* oxidative addition of the H3Si–SiH2CH3 bond to CCl(NH2): CCSD(T) at the basis limit energy of the insertion transition state relative to the free reactants 31.31 kJ mol⁻¹, ΔE_r -210.10 kJ mol⁻¹